When the (001) surface of Ir4As3 (space group Pnma) is calculated with r2SCAN, the surface energy σ is 1.07 J/m^2.
When the (11-23) surface of Ga2Sb2S (space group R-3m) is calculated with r2SCAN+rVV10 (remark: perhaps lowered by a distortion), the surface energy σ is 0.29 J/m^2.
We ran r2SCAN on the (101) surface of MoMn2Co3B3 (space group Pmma) and found that its surface energy σ is 2.83 J/m^2.
When the (102) surface of Tl2Sb2TeSeS2 (space group P-1) is calculated with r2SCAN+rVV10, the surface energy σ is 0.26 J/m^2.
When the tetragonal MnRu2O6(110) surface (space group P42/mnm) is calculated with r2SCAN, the surface energy σ is 1.21 J/m^2.
When the tetragonal Zr3NbFe8(101) surface (space group P-4m2) is calculated with r2SCAN+rVV10, the surface energy σ is 2.73 J/m^2.
We ran r2SCAN+rVV10 on the cubic Na3SbSe4(110) surface (space group I-43m) and found that its surface energy σ is 0.33 J/m^2.
When the hexagonal ThNi2Al3(20-21) surface (space group P6/mmm) (without spin polarization) is calculated with r2SCAN, the surface energy σ is 1.78 J/m^2.
When the orthorhombic YCo2NiZn2(111) surface (space group Cmmm) is calculated with r2SCAN, the surface energy σ is 1.74 J/m^2.
When the rhombohedral CaNiO2(10-14) surface (space group R-3m) is calculated with r2SCAN+U, the surface energy σ is 0.81 J/m^2.
When the hexagonal AgCuAl2O4(10-10) surface (space group P-6m2) is calculated with r2SCAN, the surface energy σ is 1.09 J/m^2.
When the (100) surface of Fe3RhO6 (space group Cm) is calculated with r2SCAN+U, the surface energy σ is 0.96 J/m^2.
When the hexagonal TiNiSi(20-21) surface (space group P-62m) is calculated with r2SCAN, the surface energy σ is 2.30 J/m^2.
We ran PBEsol on the hexagonal TiTa2W2B4C3(10-11) surface (space group P-6m2) and found that its surface energy σ is 3.85 J/m^2.
When the L10 NiPd(101) surface (space group P4/mmm) is calculated with r2SCAN, the surface energy σ is 1.51 J/m^2.
When the (101) surface of Be3SiB2 (space group P42/nmc) is calculated with r2SCAN, the surface energy σ is 1.74 J/m^2.
We ran r2SCAN+rVV10 on the rhombohedral CuCr2S3Br(01-12) surface (space group R-3m) (remark: may be polar) and found that its surface energy σ is 0.88 J/m^2.
When the (10-10) surface of Mn2FeIr (space group P3121) is calculated with r2SCAN, the surface energy σ is 2.24 J/m^2.
When the monoclinic Mn3Te2Cl4(41-1) surface (space group P21/c) is calculated with r2SCAN+rVV10, the surface energy σ is 0.37 J/m^2.
We ran r2SCAN on the orthorhombic CoPd5Sb3(120) surface (space group Amm2) (without spin polarization) and found that its surface energy σ is 0.97 J/m^2.
When the rhombohedral Be2NH(01-12) surface (space group R-3m) is calculated with r2SCAN, the surface energy σ is 0.82 J/m^2.
We ran r2SCAN on the tetragonal Sc4MnRuIn2(100) surface (space group P4/mmm) and found that its surface energy σ is 1.21 J/m^2.
When the tetragonal NaInS2(113) surface (space group P-4m2) is calculated with r2SCAN, the surface energy σ is 0.50 J/m^2.
When the (10-10) surface of TiMoN2 (space group P63/mmc) is calculated with r2SCAN, the surface energy σ is 1.28 J/m^2.